Computed values

the isolated neutral Sn–Pt diatomic system (lowest electronic state found, classical scattering by the repulsive part of the potential, by centre-of-mass energy) was studied in scalar-relativistic ωB97M-V (remark: not checked against measurements), where its momentum-transfer cross section at 100 eV equals 5.68 Å², its momentum-transfer cross section at 300 eV equals 3.76 Å², its momentum-transfer cross section at 1000 eV equals 2.17 Å² and its momentum-transfer cross section at 3000 eV equals 1.22 Å².

Within r²SCAN+rVV10, the etch step (*O)3Si(CH3) + HF(g) → (*O)3SiF + CH4(g) (HF replacing CH3) on amorphous SiO2 with 4.1 Si-CH3 per nm² (at the Si that starts bonded to O at 1.61, O at 1.64, O at 1.66 and C at 1.84 Å, whose 1.84 Å bond breaks, 1.45 nm² cell) (remark: this method missed its lab check on barriers; may include the release of crowding strain; one patch of a glass that a learned potential made; one site of one small amorphous model) is found to have an activation barrier relative to the adsorbed reactants of 1.97 eV, a TS energy relative to isolated reactants of 1.54 eV and a backward barrier from the surface-bound products of 3.36 eV.

Within r²SCAN, Sn on In's site next to Zn on Ga's site in InGaZnO4 in P2/m (Ga and Zn ordered in rows, charge 0, on the In site with 6 O at 2.17 to 2.23 Å, atom: O with 1 Zn at 2.07 Å, 1 Sn at 2.09 Å and 2 In at 2.21 Å, 2.1 Å from the defect) is found to have a ground-state q_Bader(O) of -1.29 e and a change in O Bader charge relative to the perfect crystal of 0.01 e.

hydroxylated monoclinic HfO2 (001) slab, 7.6 bridging OH per nm², 0.9 OH per nm² replaced by Br (1.05 nm² cell) was studied in HSE06//r²SCAN+rVV10, where its VBM of the upper half of the slab vs. vacuum equals -7.52 eV and its E_CBM − E_vac for the slab's top half equals -2.08 eV.